Bi2Te3 (space group R-3m) was studied in PBEsol, where its formation enthalpy equals -0.22 eV/atom. In experiments on it, the formation enthalpy is -77.4 kJ/mol (298 K).

skutterudite CoAs3 (space group Im-3) was studied in r2SCAN, where its formation enthalpy equals -0.28 eV/atom.

AsF5Sr2Ti2 (space group P2/c) was studied in r2SCAN+U, where its formation enthalpy equals -3.12 eV/atom.

Within r2SCAN+U, Au2MoO6Ru (space group P-1) is found to have a formation enthalpy of -1.01 eV/atom.

Within r2SCAN, BCuS2 (space group P-1) is found to have a formation enthalpy of -0.39 eV/atom.

Within r2SCAN+rVV10, RhSnSb (space group Cmce) (no spin) is found to have a formation enthalpy of -0.34 eV/atom.

Within r2SCAN, AlNi4S4 (space group P-43m) is found to have a formation enthalpy of -0.47 eV/atom.

Pd8Si (space group Pmmn) was studied in r2SCAN, where its formation enthalpy equals -0.23 eV/atom.

Within r2SCAN+U+rVV10, O7TiW2 (space group Pbam) is found to have a formation enthalpy of -2.36 eV/atom.

Within r2SCAN, Re3WZr2 (space group P63/mmc) is found to have a formation enthalpy of -0.34 eV/atom.

Within r2SCAN, BeMg2N6Si3 (space group Cc) is found to have a formation enthalpy of -1.34 eV/atom.

ordered ScVSn0.25Ge0.75 (space group Amm2) was studied in r2SCAN, where its formation enthalpy equals -0.55 eV/atom.